| compound | symmetry | case | functional | volume [Å³/atom] |
|---|---|---|---|---|
| In4P2AsSb | P-4m2, No. 115 | at 8 GPa | MACE-MPA-0 (machine-learned potential) | 26 |